Simulation summary

Within AM05, a neutral gold vacancy (VAu) in Mg3Au2Zn2 (space group Cmmm) (28 atoms per supercell) is found to have a N(E) within ~0.4 eV of EF of 0.290 states/eV per atom.